DFT results

Calculations on InBN₂ (P3m1) with DFT-PBEsol yield a mean atomic volume of 10 Å^3/atom.
Calculations on Ga₂AlB₃N₆ (Amm2) with PBE+D3(BJ) yield a mean atomic volume of 11 Å^3/atom.
With DFT-PBEsol, we obtain for MgZnSSe (P3m1) (+0.8% uniaxial strain along [0001]) a mean atomic volume of 23 Å^3/atom.
With PET-MAD-S 1.6 (machine-learned potential), we obtain for K3Li3PAs (R3m) a mean atomic volume of 27 Å^3/atom.